Calculations on a Ga atom (neighbours O at 1.82, 1.84, 1.87 and 1.89 Å; nearest metal Ga at 3.14 Å; 4.43 Å from the defect) at an O vacancy (charge +1; the missing O was bonded to 1 In, 1 Ga and 1 Zn; nearest metals Ga at 1.6 Å, Zn at 2.4 Å, In at 3.3 Å, Zn at 3.3 Å and Zn at 3.4 Å) in InGaZnO4 in a low-density amorphous state at 5.24 g/cm³ with r2SCAN (remark: a learned potential made the glass; this form is never the stable one in HSE06) yield an atomic s spin population ρs in the PAW sphere of 0.004 electrons, a spin-up minus spin-down p occupancy of the atom's PAW sphere of 0.004 electrons and a l = 2 spin population in the atom's PAW augmentation sphere of 0.001 electrons.